Simulation summary

clean Ge(001)-2×1, reaction Ge2H6(g) → Ge2H5* + H* (dissociative adsorption; Ge2H5 goes to the Sn atom and H to the Ge atom) at neighbouring atoms of two dimers in one row (bare Ge and bare Sn), 2.56 nm² cell
functional: transition-state theory on r2SCAN+rVV10
remark: this method missed its lab check on barriers
log10 of the rate of crossing the barrier in s⁻¹ (from the gas at 1 Torr, per free site, 300 °C): 1.1
log10 of the rate of crossing the barrier in s⁻¹ (from the gas at 1 Torr, per free site, 400 °C): 1.2
log10 of the rate of crossing the barrier in s⁻¹ (from the gas at 1 Torr, per free site, 500 °C): 1.3
log10 of the rate constant of crossing the barrier in s⁻¹ (from the adsorbed state, 300 °C): 7.5
log10 of the rate constant of crossing the barrier in s⁻¹ (from the adsorbed state, 400 °C): 8.2
log10 of the rate constant of crossing the barrier in s⁻¹ (from the adsorbed state, 500 °C): 8.7

CH2CNH adsorbed on Pt(111)
functional: rev-vdW-DF2
remark: this method missed its lab check on binding energies
harmonic free energy of adsorption at 10 Pa (200 °C): -0.57 eV
harmonic free energy of adsorption at 10 Pa (300 °C): -0.28 eV
harmonic free energy of adsorption at 10 Pa (400 °C): 0.00 eV

amorphous InGaZnO4 with 6.9 OH per nm², band of the bend of OH bonded to Ga and In (the 2nd highest in wavenumber of 4 such; one mode per cell) at the reacting site before the step O-SiH2(NEt2)* + H2O → O-SiH2(OH)* + HNEt2 (earlier: SiH2(NEt2)2 binds at O-H and loses NEt2 as HNEt2), 1.2 nm² cell
functional: DFT (PBEsol)
remark: such values missed their lab check in r2SCAN+rVV10; one small patch, and a learned potential made the glass
harmonic wavenumber: 1045 cm-1

Si [Fd-3m], interstitial Hf at the perfect 60° dislocation, Burgers vector 1/2⟨110⟩, line along ⟨110⟩, glide plane (111), core structure: glide set, with a 5/7 ring and its core atoms paired along the line, one defect per 15.4 Å of line
functional: DFT (r2SCAN)
remark: this method missed its lab check
binding energy to the dislocation (positive if they attract, charge 0): 1.70 eV

amorphous oxide with a metal composition of In:Ga:Zn = 1:1:2, O atom (bonded to 2 In, 1 Ga and 1 Zn; 2.97 Å from the defect) at an O vacancy (charge 0; the missing O was bonded to 1 In, 1 Ga and 2 Zn; nearest metals Zn at 1.8 Å, In at 1.9 Å, Zn at 1.9 Å, Ga at 2.5 Å and Zn at 3.4 Å)
functional: LAK on r2SCAN geometries
remark: such values missed their lab check; a learned potential made the glass
quadrupole coupling C_Q of ¹⁷O: 3.33 MHz

amorphous indium gallium oxide with an atomic In:Ga ratio of 1:5, O atom (bonded to 1 In and 2 Ga; 3.37 Å from the defect) at an O vacancy (charge 0; the missing O was bonded to 1 In and 2 Ga; nearest metals Ga at 1.6 Å, Ga at 2.1 Å, In at 2.2 Å, Ga at 3.0 Å and Ga at 3.3 Å)
functional: DFT (r2SCAN)
remark: not checked against measurements; a learned potential made the glass; with the core hole its sign may differ
initial-state O 1s binding-energy shift (relative to its element's mean in the defect-free film): 0.28 eV
initial-state O 1s binding-energy shift (relative to the same atom without the defect): -0.03 eV

Si2H6(ads) → SiH3SiH2(ads) + H(ads) on TaSi2(10-12) (Si termination, I precoverage 6.5 nm⁻²), 1.53 nm² cell
functional: optB88-vdW//rev-vdW-DF2
remark: not checked against measurements; the surface itself rearranges; an adsorbed state may be short-lived; the search may have missed a lower arrangement of the layer
reaction energy (each species adsorbed separately): 0.99 eV

bare Ru(0001), band of the Al-O stretch of O bonded to Al, C and Ru (one mode per cell) at the reacting site after the step AlMe2(OiPr) → AlMe(OiPr)* + Me*, 1.0 nm² cell
functional: DFT (PBEsol)
remark: the product may have lower forms
mean length of the stretching bonds: 1.822 Å